HfGe₂O₆ [C2/c, monoclinic], H in an interstitial position (Hᵢ), under the most favorable growth conditions for the defect by r²SCAN with HSE06 band edges -> E_form (EF at midgap) 0.29 eV
MgZnSe₂ [Cm, monoclinic], Li at the Zn position (LiZn), 2a site, fractional coordinates 0.75, 0, 0.25, growth limit where the defect forms most readily by r²SCAN+rVV10 with HSE06 band edges (remark: further charges may be stable) -> E_form (EF at midgap) 0.15 eV
AgGaTeSe [Cc, monoclinic], antisite Ga on the Ag sublattice (GaAg), under the most favorable growth conditions for the defect by r²SCAN+rVV10 with HSE06 band edges (remark: further charges may be stable) -> E_form (EF at midgap) 1.32 eV
CaTiTeO₆ [P312, trigonal], Cr at the Ti position (CrTi), under the most favorable growth conditions for the defect by r²SCAN with HSE06 band edges -> E_form (EF at midgap) 0.08 eV